[DFT (r2SCAN)] ordered Zn0.75Cd0.25S0.25Se0.25Te0.5 (#38) (remark: doubtful: it includes the strain energy of another functional's geometry): E_mix (ref. Cd4SSeTe2 and Zn4SSeTe2, both Amm2) = 6.909 meV per atom
[hybrid DFT (HSE06)] ordered Zn0.25Cd0.75S0.25Se0.25Te0.5 (#6) (remark: doubtful: it includes the strain energy of another functional's geometry): E_mix (ref. Cd4SSeTe2 and Zn4SSeTe2, both Amm2) = 11.30 meV per atom